Calculated properties

crystal	symmetry	method	remark	result
Ba<sub>3</sub>Ca<sub>2</sub>LaSi<sub>3</sub>	Pmmn, no. 59	PBE	-	computed electronic band gap 0.00 eV
hexagonal 4H-SiC grown at T = 2000 °C (anion share 0) and doped to 10^20.1 cm⁻³ with aluminum and to 10^19.6 cm⁻³ with tin	-	r²SCAN	in holes, at the solubility limit	log₁₀(doping limit/cm⁻³) 20.00
In2O3: In2O3 with 4 F added and 1 O removed, in charge state −1, structure f221af	-	PBEsol	-	E<sub>rel</sub> (start = 0) 0.06 eV
Ba<sub>4</sub>Al<sub>2</sub>Hf<sub>2</sub>O<sub>11</sub>	P6<sub>3</sub>/mmc, no. 194	r2SCAN	-	ρ 6.90 g/cm³; formation energy ΔE<sub>cp</sub> relative to the most competing phases 46 meV atom⁻¹; atomisation energy per atom 6.53 eV per atom